{"compound": "NiAgZn4", "space_group": "C2/m, #12", "method": "r2SCAN", "electronic DOS at the Fermi energy [per eV per atom]": 0.28}
{"compound": "Mg2Ag2Au3", "space_group": "C2/m", "method": "r2SCAN", "electronic DOS at the Fermi energy [per eV per atom]": 0.25}